Ba3Hf2ZrO9 (space group P-3m1, No. 164) by r2SCAN → square root of the c-axis mean-square displacement (MSD) of Ba at 298 K 0.082 Å, u_rms of Ba perpendicular to c at 298 K 0.082 Å, square root of the c-axis mean-square displacement (MSD) of Hf at 298 K 0.052 Å, u_rms of Hf perpendicular to c at 298 K 0.052 Å, square root of the c-axis mean-square displacement (MSD) of Zr at 298 K 0.054 Å, u_rms of Zr perpendicular to c at 298 K 0.054 Å
AgPdRhO4 (space group Imma) by r2SCAN → root mean square displacement (RMSD) of Ag along the crystallographic a axis at 298 K 0.105 Å, root mean square displacement (RMSD) of Ag along the crystallographic b axis at 298 K 0.107 Å, square root of the c-axis mean-square displacement (MSD) of Ag at 298 K 0.104 Å, root mean square displacement (RMSD) of Pd along the crystallographic a axis at 298 K 0.067 Å, root mean square displacement (RMSD) of Pd along the crystallographic b axis at 298 K 0.074 Å, square root of the c-axis mean-square displacement (MSD) of Pd at 298 K 0.065 Å
Ba3Fe2O5Te (space group P4/mmm) by r2SCAN → square root of the c-axis mean-square displacement (MSD) of Te at 298 K 0.104 Å, u_rms of Te perpendicular to c at 298 K 0.085 Å
ZnV2Te2O10 (space group P-1, No. 2) by r2SCAN → root mean square displacement (RMSD) of Te along the crystallographic a axis at 298 K 0.077 Å, root mean square displacement (RMSD) of Te along the crystallographic b axis at 298 K 0.071 Å, square root of the c-axis mean-square displacement (MSD) of Te at 298 K 0.078 Å, root mean square displacement (RMSD) of O along the crystallographic a axis at 298 K 0.095 Å, root mean square displacement (RMSD) of O along the crystallographic b axis at 298 K 0.086 Å, square root of the c-axis mean-square displacement (MSD) of O at 298 K 0.091 Å
NASICON-type SrTi4(PO4)6 by r2SCAN → square root of the c-axis mean-square displacement (MSD) of Sr at 298 K 0.065 Å, u_rms of Sr perpendicular to c at 298 K 0.201 Å, square root of the c-axis mean-square displacement (MSD) of Ti at 298 K 0.064 Å, u_rms of Ti perpendicular to c at 298 K 0.070 Å, square root of the c-axis mean-square displacement (MSD) of P at 298 K 0.070 Å, u_rms of P perpendicular to c at 298 K 0.068 Å
LiCa3RuO6 (space group R-3c) by r2SCAN → square root of the c-axis mean-square displacement (MSD) of Li at 298 K 0.108 Å, u_rms of Li perpendicular to c at 298 K 0.155 Å, square root of the c-axis mean-square displacement (MSD) of Ca at 298 K 0.076 Å, u_rms of Ca perpendicular to c at 298 K 0.079 Å, square root of the c-axis mean-square displacement (MSD) of Ru at 298 K 0.058 Å, u_rms of Ru perpendicular to c at 298 K 0.059 Å
RbCrUO6(OH)·H2O (space group P2_1/c, No. 14) by r2SCAN → root mean square displacement (RMSD) of U along the crystallographic a axis at 298 K 0.123 Å, root mean square displacement (RMSD) of U along the crystallographic b axis at 298 K 0.112 Å, square root of the c-axis mean-square displacement (MSD) of U at 298 K 0.101 Å, root mean square displacement (RMSD) of O along the crystallographic a axis at 298 K 0.170 Å, root mean square displacement (RMSD) of O along the crystallographic b axis at 298 K 0.154 Å, square root of the c-axis mean-square displacement (MSD) of O at 298 K 0.160 Å
Co(VO)2(PO4)2 (space group P2_1/c, No. 14) by r2SCAN+U → root mean square displacement (RMSD) of P along the crystallographic a axis at 298 K 0.061 Å, root mean square displacement (RMSD) of P along the crystallographic b axis at 298 K 0.060 Å, square root of the c-axis mean-square displacement (MSD) of P at 298 K 0.068 Å, root mean square displacement (RMSD) of O along the crystallographic a axis at 298 K 0.091 Å, root mean square displacement (RMSD) of O along the crystallographic b axis at 298 K 0.084 Å, square root of the c-axis mean-square displacement (MSD) of O at 298 K 0.092 Å
Ag6V2O5(AsO4)2 (space group C2/c) by r2SCAN → root mean square displacement (RMSD) of Ag along the crystallographic a axis at 298 K 0.150 Å, root mean square displacement (RMSD) of Ag along the crystallographic b axis at 298 K 0.154 Å, square root of the c-axis mean-square displacement (MSD) of Ag at 298 K 0.184 Å, root mean square displacement (RMSD) of V along the crystallographic a axis at 298 K 0.090 Å, root mean square displacement (RMSD) of V along the crystallographic b axis at 298 K 0.111 Å, square root of the c-axis mean-square displacement (MSD) of V at 298 K 0.104 Å
Cu4ZnFeGe2S8 (space group Amm2) by r2SCAN → root mean square displacement (RMSD) of Fe along the crystallographic a axis at 298 K 0.094 Å, root mean square displacement (RMSD) of Fe along the crystallographic b axis at 298 K 0.095 Å, square root of the c-axis mean-square displacement (MSD) of Fe at 298 K 0.105 Å, root mean square displacement (RMSD) of Ge along the crystallographic a axis at 298 K 0.085 Å, root mean square displacement (RMSD) of Ge along the crystallographic b axis at 298 K 0.086 Å, square root of the c-axis mean-square displacement (MSD) of Ge at 298 K 0.085 Å
Nb3SeBr7 (space group P3m1, No. 156) by r2SCAN+rVV10 → square root of the c-axis mean-square displacement (MSD) of Nb at 298 K 0.104 Å, u_rms of Nb perpendicular to c at 298 K 0.081 Å, square root of the c-axis mean-square displacement (MSD) of Se at 298 K 0.099 Å, u_rms of Se perpendicular to c at 298 K 0.094 Å, square root of the c-axis mean-square displacement (MSD) of Br at 298 K 0.120 Å, u_rms of Br perpendicular to c at 298 K 0.101 Å
SrCO3 (space group P2_1/m, No. 11) by r2SCAN → root mean square displacement (RMSD) of Sr along the crystallographic a axis at 298 K 0.089 Å, root mean square displacement (RMSD) of Sr along the crystallographic b axis at 298 K 0.089 Å, square root of the c-axis mean-square displacement (MSD) of Sr at 298 K 0.101 Å, root mean square displacement (RMSD) of C along the crystallographic a axis at 298 K 0.091 Å, root mean square displacement (RMSD) of C along the crystallographic b axis at 298 K 0.087 Å, square root of the c-axis mean-square displacement (MSD) of C at 298 K 0.100 Å